When Zr12Si8SeS3 (P-1, triclinic) is calculated with LDA, the B_0 is 151 GPa.